First-principles data

Task: estimate the PET-OMat-S (machine-learned potential) result for GaPd6Ba2As (R-3m).
Answer: K0 77 GPa

Q: What does GGA-PBEsol give for Co6FePt (Cmmm)?
A: The K0 is 233 GPa.

Q: What does GGA-PBEsol give for GaAuY (C2/m)?
A: The K0 is 103 GPa.

Q: What does HSE06 give for AlCuPt2 (Pmmm)?
A: The K0 is 207 GPa.

Q: What does GGA-PBEsol give for PdCo2Fe9 (P4/mmm)?
A: The K0 is 204 GPa.

Q: What does PET-OMat-S (machine-learned potential) give for Zn2BeCaS4 (I-42m)?
A: The K0 is 60 GPa.

Q: What does GFN1-xTB (tight binding) give for MoRh8 (I4/mmm)?
A: The K0 is 174 GPa.

Task: estimate the GGA-PBEsol result for AuGaS2 (P42/m) (on the lattice of AuAlS2) (remark: doubtful: it relaxed to a cell whose proportions differ from the given one's by over 8%).
Answer: K0 15 GPa

Q: What does PET-OMat-S (machine-learned potential) give for GaInPt (P4/nmm)?
A: The K0 is 88 GPa.

Q: What does MACE-MPA-0 (machine-learned potential) give for RuCu4Al5 (C2/m)?
A: The K0 is 122 GPa.

Q: What does PET-OMat-S (machine-learned potential) give for GaRh6Zr (P4/mmm)?
A: The K0 is 201 GPa.

Task: estimate the r²SCAN result for HgSrS2O8 (R-3).
Answer: K0 64 GPa